Simulation summary

* hafnon (hafnium(IV) silicate), V_O-Al_Si pair, charge 0, spin 1/2, about Cs symmetry: PBEsol on HSE06 geometries spin population summed over all Al atoms 0.39 electrons, spin population summed over all Hf atoms 0.28 electrons, spin population summed over all O atoms 0.33 electrons, spin population summed over all Si atoms 0.01 electrons
* alpha-aluminum(III) oxide (#167), La_Al-Ga_Al pair, charge +2, spin 1, about C1 symmetry: r2SCAN on HSE06 geometries spin population summed over all Al atoms -0.03 electrons, spin population summed over all Ga atoms 0.00 electrons, spin population summed over all La atoms 0.05 electrons, spin population summed over all O atoms 1.98 electrons
* alpha-quartz silicon(IV) oxide (#154), Li_i-Al_Si pair, charge +1, spin 1/2, about C1 symmetry: r2SCAN on HSE06 geometries (remark: HSE06, which gave the structure, may spread the hole too far) spin population summed over all Al atoms -0.01 electrons, spin population summed over all Li atoms 0.00 electrons, spin population summed over all O atoms 1.03 electrons, spin population summed over all Si atoms -0.02 electrons
* wurtzite AlN (P63mc), Pd on Al's site, charge +2, spin 1/2, about Cs symmetry: DD-PBE0 on HSE06 geometries spin population summed over all Al atoms 0.03 electrons, spin population summed over all N atoms 0.64 electrons, spin population summed over all Pd atoms 0.33 electrons